Simulation summary

Hf6GeSb2 in P-62m, hexagonal
functional: r2SCAN
E_form: -0.6 eV per atom

LaRuRhB2 in F222
functional: r2SCAN
E_form: -0.7 eV per atom

Ho5Ru19P12 in P-62m
functional: r2SCAN
E_form: -0.9 eV per atom

BaSr2InN in P4/mmm
functional: r2SCAN+rVV10
E_form: -0.6 eV per atom

Au12Zn3Al in P4/mmm, tetragonal
functional: r2SCAN
E_form: -0.1 eV per atom

AgGaP2S6 in Pbca, orthorhombic
functional: r2SCAN+rVV10
E_form: -0.4 eV per atom

C3H6N14O2 in P-1, triclinic
functional: r2SCAN+rVV10
E_form: 0.1 eV per atom

BaNiRhSn2 in I-4m2, tetragonal
functional: r2SCAN
E_form: -0.5 eV per atom

La(SeO4)Cl in C2/m, monoclinic
functional: r2SCAN
E_form: -1.9 eV per atom

Ca2NiPt3Ga4 in P-4m2
functional: r2SCAN
E_form: -0.8 eV per atom

Co2ZnGa in I4/mmm, tetragonal
functional: r2SCAN
E_form: -0.1 eV per atom

K3Ce3MgS8 in R-3m, rhombohedral
functional: r2SCAN+rVV10
E_form: -1.9 eV per atom

Pd5CuGa6 in Cmmm, orthorhombic
functional: r2SCAN
E_form: -0.5 eV per atom

Mg4In3 in Immm, orthorhombic
functional: r2SCAN
E_form: -0.1 eV per atom

Ra2LuNpO6 in Fm-3m
functional: r2SCAN
E_form: -3.4 eV per atom

Y6Te2Se in C2/m, monoclinic
functional: r2SCAN+rVV10
E_form: -1.1 eV per atom